Q: What does RPBE give for the point defect Ge_Rh in cubic Rh (space group Fm3̄m, cubic) (remark: the same calculation in PBEsol missed its lab check)?
A: The relaxation volume ΔV_rel is 0.5 Å^3, the strain derivative of the formation energy under tensile biaxial strain in the (111) plane is -10 meV/% and the strain derivative of the defect formation energy under uniaxial tension along [100] is -3 meV/%.

Task: estimate the r²SCAN result for H at a vacancy trap on the Si sublattice of orthorhombic NiSi (space group Pnma, orthorhombic) (nearest neighbors of H: 3 Ni) (remark: rough, from a coarse k-mesh).
Answer: relaxation volume ΔV_rel -4.0 Å^3

Task: estimate the DD-r2SCAN result for a Mg_Hf-N_O pair in ferroelectric orthorhombic HfO₂ (most stable geometry for each charge state) (remark: not checked against measurements).
Answer: defect relaxation volume in charge state +2 at E_F = E_VBM 3.1 Å^3 and V_rel (q = +2, E_F = CBM) 6.7 Å^3

Task: estimate the r2SCAN (VASP) result for one Te atom replacing Si at a (6,2) stacking fault (double Shockley type) on the (0001) plane of hexagonal SiC (space group P6₃mc, hexagonal) (4H polytype, Zhdanov notation read towards the Si face, charge state 0) (remark: the charge may not stay on the guest).
Answer: relaxation volume Ω_rel in the bulk-like region distant from the fault 11.1 Å^3

Task: estimate the GGA-PBEsol result for Rh on Au's site in Au (space group Fm-3m) (remark: this method missed its lab check).
Answer: relaxation volume ΔV_rel -3.6 Å^3, strain derivative of the formation energy under tensile biaxial strain in the (111) plane 25 meV/% and strain derivative of the defect formation energy under uniaxial tension along [100] 3 meV/%

Task: estimate the HSE result for a F_N-Li_Ga pair in wurtzite GaN (space group P6₃mc, hexagonal) (most stable geometry for each charge state) (remark: not checked against measurements).
Answer: defect relaxation volume for q = 0 4.1 Å^3, strain derivative of the formation energy in charge state 0 under tensile biaxial strain in the (001) plane -88 meV/%, strain sensitivity of the defect formation energy under [100] uniaxial tensile stress, signed minimum over orientations (q = 0) -31 meV/% and maximum ∂E_form/∂ε over orientations, uniaxial tension along [100] with lateral relaxation, charge state 0 -29 meV/%

Task: estimate the DD-r2SCAN result for a C_Si-Hᵢ pair in β-Si₃N₄ (most stable geometry for each charge state) (remark: not checked against measurements).
Answer: defect relaxation volume in charge state -3 at E_F = E_VBM 5.4 Å^3, V_rel (q = -3, E_F = CBM) -1.4 Å^3, slope of defect formation energy vs. (001) biaxial tensile strain, charge state -3, Fermi level at VBM -135 meV/%, minimum ∂E_form/∂ε over orientations, uniaxial tension along [100] with lateral relaxation, charge state -3, Fermi level at E_v -132 meV/% and max ∂E_form/∂ε for [100] uniaxial stress, tension positive, maximum taken over orientations, charge state q = -3, ε_F = VBM 128 meV/%

Q: What does DD-r2SCAN give for Ge on Hf's site in HfSiO4 (space group I41/amd) (in its lowest form at each charge) (remark: not checked against measurements)?
A: The defect relaxation volume in charge state +1 at E_F = E_VBM is -7.6 Å^3 and the V_rel (q = +1, E_F = CBM) is -3.7 Å^3.

Q: What does r²SCAN give for off-center Cl on the Lu site in orthorhombic LuSi (space group Cmcm, orthorhombic)?
A: The defect relaxation volume (192-site supercell) is 5.5 Å^3, the d_min(defect–Si) is 2.33 Å, the off-center displacement of the Cl defect atom is 1.08 Å and the Bader net charge of the chlorine atom forming the defect is -0.86 e.

Task: estimate the r²SCAN result for F at a vacancy trap on the Hf sublattice of cubic HfN (space group Fm3̄m, cubic) (F with 3 Hf and 4 N neighbors) (remark: rough, from a coarse k-mesh).
Answer: relaxation volume ΔV_rel 3.9 Å^3

Task: estimate the r2SCAN (VASP) result for Bi_P at the ISF on the (111) plane in cubic InP (space group F4̄3m, cubic) (q = 0).
Answer: relaxation volume Ω_rel in the bulk-like region distant from the fault 19.2 Å^3

Task: estimate the GGA-PBEsol result for Cu on Ni's site in NiSi2 (space group Fm-3m) (remark: not checked against measurements).
Answer: relaxation volume ΔV_rel 4.9 Å^3, strain derivative of the formation energy under tensile biaxial strain in the (001) plane -28 meV/% and strain derivative of the defect formation energy under uniaxial tension along [100] -8 meV/%

Task: estimate the r²SCAN result for Ge on Cu's site next to a vacancy of Cu in Cu (space group Fm-3m) (in the lowest form on its migration path) (remark: a rival form or path lies close; the same calculation in PBEsol missed its lab check).
Answer: relaxation volume ΔV_rel -0.9 Å^3

Q: What does RPBE give for Zn on Co's site in B20 CoSi (space group P213) (remark: not checked against measurements)?
A: The relaxation volume ΔV_rel is 6.0 Å^3, the strain derivative of the formation energy under tensile biaxial strain in the (001) plane is -93 meV/% and the strain derivative of the defect formation energy under uniaxial tension along [100] is -33 meV/%.

Task: estimate the r²SCAN result for Hf on Zr's site next to a vacancy of Zr in monoclinic ZrO2 (space group P21/c) (in the lowest form on its migration path) (remark: a rival form or path lies close; an unsure charge correction; not checked against measurements).
Answer: defect relaxation volume in charge state -4 at E_F = E_VBM 9.0 Å^3 and V_rel (q = -4, E_F = CBM) 8.5 Å^3

Q: What does GGA-PBEsol give for the point defect Al_Si in fluorite-type CoSi₂ (remark: not checked against measurements)?
A: The relaxation volume ΔV_rel is 3.0 Å^3, the strain derivative of the formation energy under tensile biaxial strain in the (001) plane is -29 meV/% and the strain derivative of the defect formation energy under uniaxial tension along [100] is -9 meV/%.

Task: estimate the HSE result for the point defect Ca_Al in α-Al₂O₃ (space group R3̄c, rhombohedral) (most stable geometry for each charge state) (remark: not checked against measurements).
Answer: defect relaxation volume in charge state +1 at E_F = E_VBM 13.6 Å^3 and V_rel (q = +1, E_F = CBM) 21.8 Å^3

Task: estimate the RPBE result for a W_Ta-Vac_Ta pair in cubic Ta (space group Im3̄m, cubic) (lowest-energy structure on the migration pathway) (remark: the same calculation in PBEsol missed its lab check).
Answer: relaxation volume ΔV_rel -10.7 Å^3

Task: estimate the HSE result for interstitial B in rutile SnO2 (space group P42/mnm) (in the lowest form on its migration path) (remark: not checked against measurements).
Answer: defect relaxation volume in charge state +3 at E_F = E_VBM 3.6 Å^3 and V_rel (q = +3, E_F = CBM) 30.1 Å^3

Q: What does DD-r2SCAN give for the point defect Cr_Al in wurtzite AlN (space group P6₃mc, hexagonal) (most stable geometry for each charge state) (remark: not checked against measurements)?
A: The defect relaxation volume in charge state +1 at E_F = E_VBM is 0.7 Å^3, the V_rel (q = +1, E_F = CBM) is 7.7 Å^3, the slope of defect formation energy vs. (001) biaxial tensile strain, charge state +1, Fermi level at VBM is 72 meV/% and the strain derivative of the defect formation energy under uniaxial tension along [100], charge state +1, Fermi level at the VBM is 26 meV/%.

Q: What does HSE give for the point defect Pt_Ga in monoclinic ZnGaInO₄ (space group P2/m, monoclinic) (cation-ordered cell, minimum-energy defect configuration for every charge state) (remark: not checked against measurements)?
A: The defect relaxation volume in charge state -1 at E_F = E_VBM is 7.7 Å^3, the V_rel (q = -1, E_F = CBM) is 4.0 Å^3, the slope of defect formation energy vs. (001) biaxial tensile strain, charge state -1, Fermi level at VBM is -197 meV/% and the strain derivative of the defect formation energy under uniaxial tension along [100], charge state -1, Fermi level at the VBM is 10 meV/%.

Q: What does r²SCAN give for the point defect Li_Mo in cubic Mo (space group Im3̄m, cubic) (remark: the same calculation in PBEsol missed its lab check)?
A: The relaxation volume ΔV_rel is -2.9 Å^3, the strain derivative of the formation energy under tensile biaxial strain in the (110) plane is 55 meV/% and the strain derivative of the defect formation energy under uniaxial tension along [100] is 25 meV/%.

Task: estimate the r²SCAN result for the point defect O_Si in cubic OsSi (space group Pm3̄m, cubic).
Answer: defect relaxation volume (216-site supercell) -0.9 Å^3, d_min(defect–Os) 2.02 Å, off-center displacement of the O defect atom 0.54 Å and Bader net charge of the oxygen atom forming the defect -0.90 e

Task: estimate the r²SCAN result for a B_Ge-P_Ge pair in zinc-blende Si₀.₅Ge₀.₅ (chemically ordered alloy, most stable configuration at every charge state) (remark: not checked against measurements).
Answer: defect relaxation volume for q = 0 -27.2 Å^3, min. slope of formation energy vs. (001) biaxial tensile strain across orientational variants of the defect, charge 0 185 meV/%, max. slope of formation energy vs. (001) biaxial tensile strain across orientational variants of the defect, charge 0 188 meV/%, strain sensitivity of the defect formation energy under [110] uniaxial tensile stress, signed minimum over orientations (q = 0) 88 meV/% and maximum ∂E_form/∂ε over orientations, uniaxial tension along [110] with lateral relaxation, charge state 0 91 meV/%